With r²SCAN+rVV10 on rescaled PBEsol geometries, we obtain for triangle-shaped islands containing 10 Ti adatoms each on a (0001) terrace of Ti (titanium) (P6₃/mmc) (one enclosed by square-microfacet (A) steps and the other by triangular-microfacet (B) steps, both one atom high on bulk lattice sites, without reconstruction, 6×6 slab supercell) (remark: not checked against measurements; run without spin, though a magnetic state may lie lower; includes the corners and the periodic images) an energy of the A-step island minus the B-step island's of 312 meV and an energy of the A-step island minus the B-step island's (per atomic spacing of perimeter) of 23.3 meV.